{"formula": "LaBi3Fe4O12", "sg": "Pm", "xc": "DFT-HSE06", "computed min. direct gap [eV]": 3.25, "computed electronic band gap E_g with SOC included [eV]": 2.93}